Calculated properties

Within r²SCAN+rVV10, triclinic C₁₆H₁₁Cl₄CsO₆ (space group P1̄, triclinic) is found to have a bulk modulus of 10.9 GPa.
Hf6PdSn (space group Pm-3) was studied in r2SCAN, where its bulk modulus equals 119 GPa.
Within r2SCAN, monoclinic La₂Te₄O₁₁ (space group C2/c, monoclinic) is found to have a bulk modulus of 44.0 GPa.
Within r²SCAN+rVV10, K2Sn2S5 (space group C2/c) is found to have a bulk modulus of 29.6 GPa.
Within r2SCAN, orthorhombic ScCo₂CP (space group Cmcm, orthorhombic) is found to have a bulk modulus of 200 GPa.
orthorhombic Mo₂NiPt (space group Pmm2, orthorhombic) was studied in r2SCAN, where its bulk modulus equals 270 GPa.
Within r2SCAN, CuTiSnS4 (space group Imma) is found to have a bulk modulus of 81.2 GPa.
HfTaRu2 (space group Fm-3m) was studied in r2SCAN, where its bulk modulus equals 228 GPa.
Within r2SCAN, monoclinic LaCrO₄F (space group C2/m, monoclinic) is found to have a bulk modulus of 55.5 GPa.
tetragonal BaCa₂LaRh (space group P4/mmm, tetragonal) was studied in r2SCAN, where its bulk modulus equals 25.5 GPa.
Within r²SCAN+rVV10, Sr4BiTe3 (space group Pm-3m) is found to have a bulk modulus of 34.6 GPa.
Within r²SCAN+rVV10, monoclinic Ag₂In₂Te₃S (space group C2, monoclinic) is found to have a bulk modulus of 43.8 GPa.
orthorhombic potassium tetrathioantimonate was studied in r²SCAN+rVV10, where its bulk modulus equals 19.2 GPa.
rhombohedral BaNb₂O₃(AsO₄)₂ (space group R3̄m, rhombohedral) was studied in r2SCAN, where its bulk modulus equals 75.0 GPa.
CuInSiTe4 (space group I-4) was studied in r²SCAN+rVV10, where its bulk modulus equals 34.3 GPa.
Ba9In4H (space group I4/m) was studied in r2SCAN, where its bulk modulus equals 18.4 GPa.
monoclinic Cu₃Al₁₄S₂₄ (space group Cm, monoclinic) was studied in r2SCAN, where its bulk modulus equals 89.9 GPa.
monoclinic Zr₄Pd₂In₅ (space group P2/m, monoclinic) was studied in r2SCAN, where its bulk modulus equals 97.2 GPa.
Ag3CuPd3O8 (space group C2/m) was studied in r2SCAN, where its bulk modulus equals 109 GPa.
Within r2SCAN, monoclinic CaTi₂TeO₈ (space group C2/m, monoclinic) is found to have a bulk modulus of 62.6 GPa.
MgAl2Te4 (space group P-42m) was studied in r²SCAN+rVV10, where its bulk modulus equals 34.7 GPa.
Within r²SCAN+rVV10, La7PBr12 (space group R-3) is found to have a bulk modulus of 19.4 GPa.
Within r2SCAN, monoclinic Ta₁₂NbO₃₃ (space group C2, monoclinic) is found to have a bulk modulus of 187 GPa.
Within r²SCAN+rVV10, triclinic C₆H₃B₃F₉K₃ (space group P1̄, triclinic) is found to have a bulk modulus of 19.7 GPa.
orthorhombic SrLa₅Zn₆ (space group Cmmm, orthorhombic) was studied in r2SCAN, where its bulk modulus equals 45.4 GPa.
Within r2SCAN, tetragonal Ba₄Ce₃O₁₀ (space group I4/mmm, tetragonal) is found to have a bulk modulus of 108 GPa.
Within r²SCAN+rVV10, tetragonal ordered AlSb₀.₅As₀.₅ (space group P4̄m2, tetragonal) is found to have a bulk modulus of 65.9 GPa.
Within r²SCAN+rVV10, AgNb2S4 (space group P3m1) is found to have a bulk modulus of 62.4 GPa.
Within r2SCAN, tetragonal Ba₂AgPtO₆ (space group I4/m, tetragonal) is found to have a bulk modulus of 97.3 GPa.
Within r2SCAN, monoclinic lanthanum zirconium oxide (space group C2/m, monoclinic) is found to have a bulk modulus of 86.3 GPa. As measured, La2Zr2O7 (pyrochlore, Fd-3m) has a bulk modulus of 171 GPa (298 K, value for fully dense material, ultrasonic pulse-echo).
Within r2SCAN, tetragonal SBT (space group I4/mmm, tetragonal) is found to have a bulk modulus of 128 GPa.
Within r²SCAN+rVV10, CaGa4Se7 (space group Pmn21) is found to have a bulk modulus of 23.7 GPa.